Mn₂PbF₆ (space group P3̄1m, trigonal), NSP calculation
functional: LDA+U
E − E_FM (FM-initialized reference): 4207 meV per Mn atom

Mn₂N (space group Pbcn, orthorhombic), NSP calculation
functional: DFT-LDA
remark: doubtful: it includes the strain energy of another functional's geometry
E − E_FM (FM-initialized reference): -28.73 meV per Mn atom

MnHg3Se4 (space group P-43m), spins alternating (110) planes
functional: WC
remark: doubtful: it includes the strain energy of another functional's geometry
E − E_FM (FM-initialized reference): -21.85 meV per Mn atom

Mn₂GaLiO₆ (space group R3, rhombohedral), NSP calculation
functional: LDA+U
remark: doubtful: it includes the strain energy of another functional's geometry
E − E_FM (FM-initialized reference): 2727 meV per Mn atom

MnNb₂Se₄ (space group C2/m, monoclinic), NSP calculation
functional: DFT (PBEsol)
remark: doubtful
E − E_FM (FM-initialized reference): 538.3 meV per Mn atom

Pd₅Mn₃ (space group P4/mmm, tetragonal), ferromagnetic (110) sheets with alternating magnetization
functional: BEEF-vdW
remark: doubtful: it includes the strain energy of another functional's geometry
E − E_FM (FM-initialized reference): -185.6 meV per Mn atom

Al₃PdMn₂ (space group P4/mmm, tetragonal), ferromagnetic (110) sheets with alternating magnetization
functional: MS-PBEl
remark: doubtful: it includes the strain energy of another functional's geometry
E − E_FM (FM-initialized reference): 150.2 meV per Mn atom

Mn₂LaGeSi (space group I4mm, tetragonal), ferromagnetic (001) sheets with alternating magnetization
functional: mBEEF
remark: doubtful: it includes the strain energy of another functional's geometry
E − E_FM (FM-initialized reference): -9.84 meV per Mn atom

PtPdMnO₆ (space group P3̄1c, trigonal), NSP calculation
functional: DFT (r2SCAN)
remark: doubtful: it includes the strain energy of another functional's geometry
E − E_FM (FM-initialized reference): 2442 meV per Mn atom

MnHf₆AsP (space group P6̄, hexagonal), ferromagnetic (0001) sheets with alternating magnetization
functional: optPBE-vdW
remark: doubtful: it includes the strain energy of another functional's geometry
E − E_FM (FM-initialized reference): 26.29 meV per Mn atom

Mn₂LaSr₂O₇ (space group I4mm, tetragonal), NSP calculation
functional: WC
remark: doubtful: it includes the strain energy of another functional's geometry
E − E_FM (FM-initialized reference): 965.4 meV per Mn atom

MnGeSe₄ (space group P2/m, monoclinic), ferromagnetic (001) sheets with alternating magnetization
functional: r2SCAN+rVV10
remark: doubtful: it includes the strain energy of another functional's geometry
E − E_FM (FM-initialized reference): 46.60 meV per Mn atom